Calculated properties

Crystal; Symmetry; Case; Functional; Remark; Surface energy [J/m²]
Mg₄Te₃S(100) slab; Pmn2₁, #31; -; r²SCAN+rVV10; -; 0.5
Pt2Bi3Te; P-3m1; (0001) surface; r²SCAN+D4; -; 0.4
Pd₂Sb(211) slab; I4/mmm, #139; -; r2SCAN meta-GGA; perhaps lowered by a distortion; 0.9
Zr₄Cu₃(103) slab; I4/mmm, #139; -; r2SCAN meta-GGA; -; 1.9
KAu₃Sn₃(012) slab; Pmmn, #59; -; r2SCAN meta-GGA; -; 0.5
CePt₂In₆Pb(001) slab; I4/mmm, #139; -; RPBE; -; 0.6
K2SiAs2; Ibam; (110) surface; r2SCAN meta-GGA; -; 0.2
Ni₄Ge₃Si(011) slab; P2₁/m, #11; ISPIN = 1; r2SCAN meta-GGA; -; 1.6
InTe₂(021) slab; Cmcm, #63; -; r²SCAN+rVV10; -; 0.3
Fe₅Co₃(110) slab; Im3̄m, #229; -; RPBE; -; 2.2
Cs3Bi2Cl6F3; P-3m1; (10-12) surface; r2SCAN meta-GGA; -; 0.1
HfSe₃(001) slab; P2₁/m, #11; -; r²SCAN+rVV10; -; 0.2